Simulation summary

| Formula | Case | Method | Remark | Ru 3d5/2 binding energy (referenced to the Fermi level, calibrated to one measured line) [eV] | Ru 3d5/2 core-level shift with respect to the substrate line [eV] | Initial-state component of the Ru 3d5/2 binding energy shift with respect to the substrate line [eV] | Ru 3d5/2 core-level shift from the substrate line (final-state part only) [eV] |
|---|---|---|---|---|---|---|---|
| (2×2)-O_hcp/Ru(0001) at θ_O = 0.25 | surface Ru atom (bonded to O and 9 Ru, and to I of the adsorbate; 1.1 Å below the adsorbate-free surface's top heavy atom; one of 3 alike) beside reacted HI (split into I (on Ru) and H (on Ru)), surface concentration Γ = 0.99 nm⁻² | r²SCAN ΔSCF on r²SCAN+rVV10 geometries | its lab check passed, but had no case like this; other products may be lower | 280.16 | 0.16 | 0.21 | -0.05 |